DFT results

Y<sub>2</sub>MnS<sub>4</sub> [No. 227] (+1% strain applied along the [001] axis) was studied in rSCAN, where its hole mass (harmonic mean over directions) equals 0.516 m_e and its largest spin moment on one atom equals 4.368 μB.